DFT results

Calculations on a single Cr adatom on Au(100) with r2SCAN+rVV10 yield a d_min(adatom–Au) at the lowest-energy adsorption site of 2.66 Å, an elevation above the unadsorbed surface's outermost atom at the energetically lowest site of 1.60 Å, a Bader charge at the preferred adsorption site of 0.82 e and an absolute Hirshfeld spin moment of the adatom at its most stable site of 4.33 μB.